Computed values

Within HSE06 hybrid DFT, As4Ca2Cs3RbSr2 [Fmm2, No. 42] (remark: doubtful: it includes the strain energy of another functional's geometry) is found to have a ΔH_mix relative to Rb2SrCaAs2 (P-4m2) and Cs2SrCaAs2 (P-4m2) of 1.412 meV/atom.